Simulation summary

UGa3 in Pm-3m; r²SCAN+SOC; electronic density of states near the Fermi level (within about 0.4 eV): 0.501 states/eV per atom; max. atomic spin moment m_s: 2.248 μ_B; largest single-atom μ_orb (magnitude): 0.966 μ_B; vs observed: ordered moment = 0.72 μB (Cu3Au type, for U, 4.2 K, neutron diffraction)
KNbS3 in Pm-3m, no. 221; r2SCAN meta-GGA; electronic density of states near the Fermi level (within about 0.2 eV): 0.381 states/eV per atom
C15 ScIr2 in Fd-3m, on the lattice of UIr2; r²SCAN+SOC; electronic density of states near the Fermi level (within about 0.2 eV): 0.723 states/eV per atom
VNbWRu3 in P4mm; PET-MAD-S 1.6 (machine-learned potential); elastic stiffness coefficient c44: 38.81 GPa; ν_VRH: 0.381; longitudinal sound velocity v_l (polycrystalline): 4.977 km/s; aggregate shear-wave velocity V_S: 2.185 km/s; elastic Debye temperature θ_D: 299.7 K
Au2InBi2 in P63/mmc, no. 194, 2 GPa; r2SCAN meta-GGA; calculated E_g: 0.00 eV
CaIn2As in P4/mmm, no. 123; WC; enthalpy of formation: -0.51 eV per atom
PtCu2 in C2/m, at 16 GPa; HISS; calculated E_g: 0.00 eV
CuAg2VS3Se in Cm, no. 8; vdW-DF3-opt2; calculated minimum direct band gap: 1.007 eV
Ta3Co4Cu in Pmmm, no. 47; MACE-MPA-0 (machine-learned potential); enthalpy of formation: -0.13 eV per atom
Mg3Sn2ZnO6 in P4mm, no. 99; DFT-LDA (remark: doubtful: it includes the strain energy of another functional's geometry); enthalpy of formation: -1.96 eV per atom
RuPd8 in I4/mmm, no. 139; DFT (PBEsol); B_0: 208 GPa
Ba2PbBr3I3 in P-62c, no. 190; PET-OMAD-S (machine-learned potential); enthalpy of formation: -1.74 eV per atom
U3RuRh2Sn3 in P-6, +0.5% biaxial strain in the (0001) plane; DFT (PBEsol); unit cell dimension a: 7.265 Å; unit cell dimension c: 3.965 Å; crystal density: 12.62 g/cm3; average nearest-neighbor distance: 2.786 Å; distance from uranium to the closest atom in its first coordination shell: 2.914 Å; longest U bond length in the first coordination shell: 3.321 Å
cubic Mn3B7O13Br, magnetic moments in a 120° arrangement; r2SCAN meta-GGA; max. atomic spin moment m_s: 4.173 μ_B; energy difference ΔE with respect to the FM-initialised solution: 0.237 meV per Mn atom
CrRh2S4 in Fd-3m, no. 227; PBEsol+DMFT; max. long-lived d moment (PM state): 3.606 μ_B; largest equal-time local magnetic moment of any d shell: 3.817 μ_B
FrKMnF5 in Pmmm, no. 47, +3.6% shear deformation between [001] and [100]; DFT (PBEsol); calculated E_g: 1.06 eV